Calculated properties

Compound & System & Functional & Remark & Fermi level above the 4H-SiC VBM at which charge states 0 and -1 have equal formation energy [eV] & Energy of the 4H-SiC CBM above the 0/-1 transition level [eV] & (0/-1) charge transition level above the a-SiO$_2$ VBM [eV] & E$_c$ − E(0/-1), amorphous SiO$_2$ [eV] & Fermi level above the 4H-SiC VBM at which charge states -1 and -2 have equal formation energy [eV] & Energy of the 4H-SiC CBM above the -1/-2 transition level [eV] \\
\hline
near-interface V_C for SiO$_2$ on polar-face 4H-SiC (model 3) & 5.8 Å into the 4H-SiC from interface 2, the C face, (000-1), of 4H-SiC against SiO2, at a site bonded to 4 Si & HSE06 & one site in one model; a metastable level; this method missed its lab check & 2.83 & 0.31 & 5.55 & 1.92 & 2.75 & 0.38 \\